First-principles data

GGA-PBE run on orthorhombic Ba3Ti2SnO9 (space group Cmmm), -2.4% uniaxial strain parallel to [100] finished: ΔE vs. the undeformed cell = 6.357 meV per atom, uniaxial normal stress (compression negative) = -6.355 GPa